Calculated properties

Formula  System  Functional  Result
second intermediate in the aqueous cleavage of the In-O bond of In(OH)2(H2O)-OSi(OH)3 (a cluster model of a silicate of In) by HF with H3O⁺  3 further explicit waters, etchant at 1 mol/L, its parts already together, a path on which the metal first binds the new group; at this point: with the bond whole and a new group other than water on the metal  ωB97M-V/SMD//B3LYP-D4  Wiberg bond index of the In–O bond to the leaving group 0.27; intrinsic atomic orbital partial charge on the central indium atom 1.64 e; charge of the departing O atom in the intrinsic atomic orbital basis -0.88 e; Wiberg index of the In–F bond just formed 0.40
intermediate in the aqueous cleavage of the In-O bond of In(OH)F(H2O)-OIn(OH)2(H2O) (a cluster model of In2O3) by H2O2 (keeping its O-O bond)  3 further explicit waters, etchant at 1 mol/L, a path on which the metal first binds the new group; at this point: with the bond whole and a new group other than water on the metal  ωB97M-V/SMD//B3LYP-D4  Wiberg bond index of the In–O bond to the leaving group 0.35; intrinsic atomic orbital partial charge on the central indium atom 1.58 e; charge of the departing O atom in the intrinsic atomic orbital basis -0.90 e